First-principles data

Task: estimate the scalar-relativistic Hartree-Fock result for an isolated pair of neutral Ca and Y atoms (lowest electronic state found, head-on collision, by centre-of-mass energy) (remark: not checked against measurements).
Answer: distance of closest approach (at 1000 eV) 0.561 Å and distance of closest approach (at 3000 eV) 0.3845 Å

Q: What does scalar-relativistic r2SCAN give for the hydrogen–copper neutral-atom pair in isolation (lowest electronic state found, spin-unrestricted)?
A: The expectation value of S² (0.6 Å apart) is 0.00, the expectation value of S² (0.7 Å apart) is 0.00, the expectation value of S² (0.8 Å apart) is 0.00, the expectation value of S² (0.9 Å apart) is 0.00, the expectation value of S² (1 Å apart) is 0.00 and the expectation value of S² (1.1 Å apart) is 0.00.

Task: estimate the transition-state theory on rev-vdW-DF2//r2SCAN+rVV10 (no better than guessing on published processes) result for the initial uptake of (ethylcyclopentadienyl)(pyrrolyl)ruthenium with no inhibitor on clean Co(0001) surface versus an a-SiO₂ surface with 4.1 OH groups per nm² (precursor at 10 Pa) (remark: this method missed its lab check on sticking probabilities; first steps on ideal surfaces, not a film's selectivity; one patch of a glass that a learned potential made; the limits are for a further step that takes 1 s or no time; the slab has a lower form; this approach missed its lab check on selectivity; uptake on Co(0001) may be too high; uptake on SiO2 is rough).
Answer: lower limit of log10 of the uptake rate on Co(0001) over that on SiO2 (150 °C) 0.0 and upper limit of log10 of the uptake rate on Co(0001) over that on SiO2 (150 °C) 6.9

Task: estimate the RPBE ΔSCF on r2SCAN+rVV10 geometries result for a C atom (in C3H9Si; bonded to 3 H and Si; one of 3 alike) of reacted SiMe3(OEt) (split into C3H9Si (on O) and C2H5O (on Mo)) on O-covered Mo(110) (0.50 ML, threefold sites, 2×1) (coverage 0.89 per nm²) (remark: not checked against measurements; other products may be lower).
Answer: core-level C 1s binding-energy shift (relative to C bonded to 3 H and Si in gaseous SiMe3(OEt), after adding the adsorbate-free surface's work function) -0.62 eV

Task: estimate the r2SCAN+rVV10 result for a 3-atom Ru cluster on Ag(111) (lowest flat-lying form).
Answer: shortest Ru-Ru distance within the cluster 2.42 Å, shortest distance to a surface Ag atom 2.69 Å, net Bader charge on the cluster 0.16 e, net Hirshfeld spin moment on the cluster 7.2 μB and adhesion energy against the free cluster frozen in this shape (positive if bound) 5.43 eV

Q: What does RPBE//r2SCAN+rVV10 give for the reaction H(surface) + HF(g) → F(surface) + H2(g) on 4H-SiC(0001), with one H on each top Si atom, after replacing 3.1 H per nm² by F (0.98 nm² cell) (remark: r2SCAN+rVV10 missed its lab check on metals; on the hexagonally stacked one of this polytype's two terraces)?
A: The mean reaction energy (from zero up to this coverage) is -1.11 eV and the mean reaction energy (from 1.0 per nm² up to this coverage) is -1.11 eV.

Q: What does B3LYP-D4/C-PCM give for the first transition state in the aqueous cleavage of the Ge-Ge bond of Ge(GeH3)2(OH)-GeH3 (a cluster model of germanium) by HF2⁻ (3 further explicit waters, etchant at 1 mol/L, direct path with no adduct; at this point: Ge-F forms and Ge-Ge breaks)?
A: The Ge-Ge distance (bond to the leaving group) is 3.435 Å, the magnitude of the imaginary frequency is 92 cm-1, the Ge-F distance (forming bond) is 1.860 Å and the angle between the forming bond and the bond to the leaving group is 173 degrees.

Task: estimate the ωB97M-V//ωB97X-D3(BJ) result for the gas-phase Cl-loss channel [ClCO]⁺ → [CO]⁺ + Cl (remark: not checked against measurements).
Answer: dissociation energy at 0 K 6.21 eV